When the gas-phase addition WOF4 + HI → W(OH)F4I is calculated with ωB97X-D3(BJ), the activation entropy ΔS‡ at 298 K and 1 bar for the singlet pathway from isolated reactants is -139.5 J/(mol K) and the vibrational zero-point component of Δ‡H on the singlet PES referenced to the separated reactants is -0.9 kJ mol⁻¹.
We ran ωB97X-D3(BJ) on the gas-phase protolysis Ru(C2H5)Cp(CO)2 + H2O2 → Ru(OOH)Cp(CO)2 + C2H6 and found that its activation entropy ΔS‡ at 298 K and 1 bar for the singlet pathway from isolated reactants is -163.4 J/(mol K) and its vibrational zero-point component of Δ‡H on the singlet PES referenced to the separated reactants is -10.0 kJ mol⁻¹.
When WCl₆ + Al(CH₃)₃ → W(CH₃)Cl₅ + Al(CH₃)₂Cl (gas-phase ligand exchange) is calculated with ωB97X-D3(BJ), the activation entropy ΔS‡ at 298 K and 1 bar for the singlet pathway from isolated reactants is -186.9 J/(mol K) and the vibrational zero-point component of Δ‡H on the singlet PES referenced to the separated reactants is 10.1 kJ mol⁻¹.
We ran ωB97X-D3(BJ) on the gas-phase abstraction Ru(cymene)(tmm) + OH → Ru(cyclo[C(CH(CH2)(CH3))CHCHC(CH3)CHCH])(tmm) + H2O (cymene: p-cymene, tmm: trimethylenemethane) and found that its activation entropy at 298 K and 1 bar relative to the separated reactants on the doublet surface is -154.5 J/(mol K) and its ΔE_ZPE (doublet TS minus separated reactants) is -2.9 kJ mol⁻¹.